Calculated properties

formula  space group  system  theory  remark  result
rhodium aluminide  Pm-3m  Cu substituting for Rh  r2SCAN  -  Bader charge of Cu -0.90 e; magnetic moment of Cu 0 μB; relaxation volume -0.1 Å³; shortest Cu-Al distance 2.56 Å; shortest Cu-Rh distance 2.98 Å
a-SiO2/a-InGaZnO4 stack (model 2)  -  O vacancy with added 2 Cl (charge 0; 1.9 Å into the amorphous InGaZnO4 from the interface; nearest its centre are Cl at 1.4 Å, Zn at 1.7 Å and Zn at 2.1 Å) in a stack  PBEsol on HSE06 geometries  atoms' shifts narrowly missed their lab check; one small model of the interface; includes a wider rearrangement of the stack  initial-state Zn 2p binding-energy shift caused by the defect (one atom 4.1 Å from the defect's centre) -0.02 eV; initial-state O 1s binding-energy shift caused by the defect (one atom 4.2 Å from the defect's centre) 0.07 eV; initial-state O 1s binding-energy shift caused by the defect (one atom 4.4 Å from the defect's centre) -0.52 eV; initial-state Ga 2p binding-energy shift caused by the defect (one atom 4.8 Å from the defect's centre) -0.19 eV; initial-state Zn 2p binding-energy shift caused by the defect (one atom 5.0 Å from the defect's centre) 0.35 eV; initial-state O 1s binding-energy shift caused by the defect (one atom 5.2 Å from the defect's centre) 0.08 eV
OsAl  Pm-3m  Re on Os's site  optB86b-vdW on r²SCAN geometries  not checked against measurements  solution energy (against bulk Re and bulk Os) 0.71 eV
amorphous In-Ga oxide (In:Ga = 3:1)  -  In atom (with a share of the trapped electrons; neighbours O at 2.13, 2.14 and 2.24 Å; nearest metal In at 2.78 Å; 1.3 Å from the defect) at an O vacancy with one H 2.3 Å away (charge -1; as H on metal; the missing O was bonded to 3 In; the metals nearest to the vacant site are In at 1.3 Å, In at 2.0 Å, In at 2.5 Å, In at 3.7 Å and In at 3.8 Å)  HSE06 on r²SCAN geometries  such values missed their lab check, which had only other elements; a learned potential made the glass; the structure isn't a minimum in HSE06; it may ionize in a larger cell; metals trap two of the electrons, and in HSE06 such forms are almost never as stable as charge +1  quadrupole coupling C_Q of ¹¹⁵In 275 MHz; field-gradient asymmetry η 0.65
ordered Hf0.5Zr0.5O2  Pc  La substituting for Zr, net spin 2 μB at charge +1 and 1 μB at charge 0  DD-r²SCAN  the same atoms are lower as another defect; such values missed their lab check  effective phonon energy (charge +1, along the +1/0 configuration coordinate) 30 meV; relaxation energy (charge 0, from the geometry of charge +1) 1.39 eV; Huang Rhys factor (charge 0, from the geometry of charge +1) 37; effective phonon energy (charge 0, along the +1/0 configuration coordinate) 32 meV; emission width at 0 K (electron capture at charge +1) 0.58 eV
CuAl2  I4/mcm  Bi migration by the vacancy mechanism, on Al's site, paired with a vacancy of Al  RPBE on r²SCAN geometries  not checked against measurements  solute-vacancy binding energy (positive if they attract) 0.68 eV
Si-terminated ZrSi2(021) surface with one Si atom at 5.6 Å depth replaced by Rh  -  axes c < a < b  rev-vdW-DF2  -  height of Rh above the clean surface's top atoms -5.64 Å; displacement of Rh from the lattice site 0.17 Å; distance from Rh to the nearest Si 2.40 Å; distance from Rh to the nearest Zr 2.75 Å; Bader charge of Rh -1.24 e; largest displacement of a host atom 0.24 Å
elementary step *Si2Cl6 → *SiCl2SiCl3 + *Cl on Si-terminated C54-TiSi2(111) in the presence of 1.7 preadsorbed C6H6 per nm²  -  1.82 nm² cell  optB88-vdW//rev-vdW-DF2  the same calculation in rev-vdW-DF2 missed its lab check on clean surfaces' barriers; the clean surface's cell may differ in width; it binds differently on the clean surface  energy of the transition state less that on the clean surface, both relative to the gas -0.44 eV
adsorbed Si2H6 on Si/Ti-terminated Ti5Si3(0001)  -  -  detailed balance with unit sticking on RPBE//rev-vdW-DF2  the same calculation in rev-vdW-DF2 missed its lab check on binding energies; the program warned about an electronic state  log10 of the desorption rate constant in s⁻¹ (200 °C) -1.0; log10 of the desorption rate constant in s⁻¹ (300 °C) 2.1; log10 of the desorption rate constant in s⁻¹ (400 °C) 4.2
amorphous In2O3  -  In atom (with a share of the trapped electrons; neighbours O at 2.07, 2.12, 2.17 and 2.50 Å; nearest metal In at 2.89 Å; 1.9 Å from the defect) at an O vacancy with one H 3.3 Å away (charge -1; as H on metal; the missing O was bonded to 3 In; the metals nearest to the vacant site are In at 1.4 Å, In at 1.9 Å, In at 2.3 Å, In at 3.1 Å and In at 3.8 Å)  r2SCAN  such values missed their lab check, which had only other elements; a learned potential made the glass; metals trap two of the electrons, and in HSE06 such forms are almost never as stable as charge +1; the sign means little, as η is near 1  quadrupole coupling C_Q of ¹¹⁵In -157 MHz; field-gradient asymmetry η 0.97
SiO2 on Si(001) under 1.5% biaxial compression  -  O atom (bonded to 2 Si at 1.62 to 1.66 Å with an angle of 130°; 3.3 Å from the defect's centre; 0.8 Å into the amorphous SiO2 from the interface) at a Si dangling bond (backed by three Si) (charge 0; spin moment 1 μB; 0.9 Å into the Si from the interface) in a stack  r²SCAN ΔSCF on HSE06 geometries  atoms' shifts narrowly missed their lab check; one small model of the interface; the mean of any spin-split line  core-level O 1s binding-energy shift (relative to the mean line inside the amorphous SiO2 without the defect) -1.16 eV
amorphous mixed oxide of indium, gallium and zinc in the atomic proportions 10:1:1  -  In atom (bonded to 5 O; 2.88 Å from the defect) at an O vacancy (charge +2; the missing O was bonded to 2 In and 1 Zn; nearest metals Zn at 2.2 Å, In at 2.3 Å, In at 2.9 Å, Ga at 3.0 Å and In at 3.6 Å)  r2SCAN  such values missed their lab check, which had only other elements; a learned potential made the glass  quadrupole coupling C_Q of ¹¹⁵In 379 MHz; field-gradient asymmetry η 0.45